First-principles data

Compound; System; Theory; Remark; Result
C11b WSi₂ with As substituted on Si sites at the (112)[11̄0] symmetric tilt grain boundary; ground-state solute position, one solute per 0.82 nm² of boundary; r2SCAN meta-GGA; -; "r_min(As–Si) measured from the solute 2.39 Å; r_min(As–W) measured from the solute 2.48 Å; net atomic charge of the As solute (Bader) -0.74 e; arsenic solute atomic volume from Voronoi analysis 17.1 Å^3"
interstitial As at the Σ5 (310)[001] symmetric tilt grain boundary in diamond-cubic Si; most stable site, charge 0, one solute atom per 0.94 nm²; r2SCAN meta-GGA; -; "r_min(As–Si) measured from the solute 2.28 Å; net atomic charge of the As solute (Bader) -0.95 e; local magnetic moment of the As solute from Hirshfeld analysis 0.32 μ_B; arsenic solute atomic volume from Voronoi analysis 21.2 Å^3"
As substituting for Si at the coincidence interface of C54 TiSi2(001) with Ta-terminated WC-type TaN(0001); most stable site, one solute atom per 1.38 nm², matched at 7:19 surface cells, rotated by 4.2°, TaN strained by -1.2% and -1.8%, with a the shortest axis and c the longest; r2SCAN meta-GGA; "an idealized interface, with no sites tried inside the TaN; the host has moments that may be an artifact"; "r_min(As–Si) measured from the solute 2.44 Å; r_min(As–Ti) measured from the solute 2.44 Å; r_min(As–Ta) measured from the solute 2.55 Å; net atomic charge of the As solute (Bader) -1.19 e; arsenic solute atomic volume from Voronoi analysis 14.7 Å^3"